DFT-HSE06 gives a neutral Al interstitial in CsAlC2O6 in R-3 (40-atom cell) a calculated largest gap near EF of 2.386 eV, a calculated E_gap (HOMO-LUMO) of 2.386 eV, a total spin magnetic moment of the cell of 1 Bohr magnetons and a maximum spin magnetic moment on a single atom of 0.377 Bohr magnetons. r2SCAN+D3(BJ) gives the palladium nickel selenide Pd3NiSe8 in C2/m a lattice parameter a of 9.776 Å, a b-axis lattice constant of 7.398 Å and a unit cell dimension c of 8.040 Å. DFT-r2SCAN predicts that a silver-for-platinum substitution (AgPt) in platinum(II) sulfide in P42/mmc (site fraction 1/16) has a substitution energy of 1.3 eV. PBEsol+SOC gives a nickel-for-zinc substitution (NiZn) in chalcopyrite zinc silicon phosphide (site fraction 1/8) (remark: doubtful: the moment doesn't fit the electron count, so bands are partly filled on this k-mesh) a total spin magnetic moment of the cell of 1.33 Bohr magnetons, a maximum spin magnetic moment on a single atom of 0.582 Bohr magnetons and a largest magnitude of the atomic orbital moment μL of 0.072 Bohr magnetons. DFT-r2SCAN predicts that a neutral Ge-on-Sn antisite (site 1 of 6) in Sn3Ge4 in Cm (42-atom cell) has a mean radial shift ⟨Δr⟩ of the defect's first neighbours (negative if inward) of -0.134 Å and a greatest distance moved by any host atom of 0.176 Å. DFT-r2SCAN gives an atomically thin sheet of zirconium vanadium tin selenide ZrV2SnSe8 in C2 (2-layer) a magnetic moment of 0.2 μB/atom. r2SCAN+D3(BJ)+SOC predicts that ScSbSeTe2 in C2/m has a mh* (harmonic average over directions) of 0.403 m₀. DFT-HSE06 gives the (001) surface of LaPdIn2 intermetallic in Cmcm (11.2-Å-thick slab) a WF of 3.8 eV. DFT-HSE06 predicts that the (11-20) surface of indium gallium aluminum arsenide InGaAlAs3 in P3m1 (6.2-Å-thick slab) has a surface energy σ of 0.7 J/m². DFT (LDA) predicts that Cu substituting for Ni in B20 NiSi in P213 (1 in 16) (remark: doubtful: the average over energy may be far from the value at the Fermi level itself, and can even change the other way) has a N(E) within ~0.4 eV of EF of 0.382 states/eV per atom. DFT-PBEsol predicts that the (10-10) surface of MnNi5 intermetallic in P-62m (11.1-Å-thick slab) has a magnetic moment of 1.1 μB/atom. PBEsol+DMFT predicts that the vanadium manganese silicide V5Mn6Si in Cmmm has a largest long-lived d-shell local moment in the paramagnetic state of 0.230 Bohr magnetons, a maximum instantaneous local moment of a d shell of 1.866 Bohr magnetons and a QP mass enhancement of 1.311. DFT-HSE06 gives CoPtCu4 intermetallic in P-3m1 a N(E) within ~0.2 eV of EF of 0.296 states/eV per atom, a spin polarization ratio near the Fermi energy of -19.37 % and a maximum spin magnetic moment on a single atom of 2.150 Bohr magnetons. r2SCAN+D3(BJ)-ATM gives the (10-10) surface of MgPdF6 in R-3 (4.3 Å film) an electron affinity of 8.1 eV. PET-OMat-S (machine-learned potential) gives TiNbMoAl in P4mm a K0 of 148 GPa. DFT-HSE06 predicts that the (100) surface of CaMgGa2Al intermetallic in I-4m2 (10.6-Å-thick slab) has a calculated VBM–CBM gap of 0.0 eV. DFT-PBEsol predicts that the tin lead cadmium sulfide SnPb2Cd2S5 in Cm has a cell volume per atom of 23 A^3/atom. EAM (force field) gives Pd3Cu2Au3 intermetallic in Amm2 a Hill shear modulus of 39.33 GPa, an isotropic Young's modulus in the Voigt–Reuss–Hill (VRH) scheme of 109.2 GPa, a highest zone-center phonon frequency of the computed cell of 189.8 1/cm, a mixing energy relative to Pd3Cu5 and Pd3Au5 in the Cmmm structure of -48.92 meV atom⁻¹, a Poisson's ratio (Hill) of 0.389 and an aggregate compressional wave velocity VP of 3.870 km/s. DFT-r2SCAN gives the (010) surface of hafnium titanium iridium oxide Hf2TiIrO8 in Cmm2 (10.1-Å-thick slab) a mean nearest-neighbour (NN) spacing of 1.946 Å, a film thickness measured between the outermost atomic centers of 9.359 Å and a minimum distance between any two atoms of 1.806 Å. r2SCAN+D4 predicts that a neutral As interstitial in Cs2As3 in Fmmm (30-atom cell) has a total spin magnetic moment of the cell of 1 Bohr magnetons and a maximum spin magnetic moment on a single atom of 0.141 Bohr magnetons. DFT (LDA) predicts that the niobium selenide Nb2Se3 in P3m1 has a N(E) within ~0.2 eV of EF of 0.489 states/eV per atom. r2SCAN+SOC predicts that a tellurium-for-arsenic substitution (TeAs) (site 4 of 4) in Ga3Al2PAs4 in P1 (site fraction 1/12) (remark: doubtful: it includes the strain energy of another functional's geometry) has a substitution energy of 1.5 eV. DFT-r2SCAN predicts that NiAu4Cu5 intermetallic in P4/mmm has a lattice parameter a of 2.819 Å, a unit cell dimension c of 17.35 Å, a mass per unit volume of 14.02 g/cm^3, a mean nearest-neighbour (NN) spacing of 2.618 Å and a minimum distance between any two atoms of 2.434 Å. SevenNet-0 (machine-learned potential) gives the copper silver oxide CuAgO2 in I4122 an E_form of -0.4 eV/atom.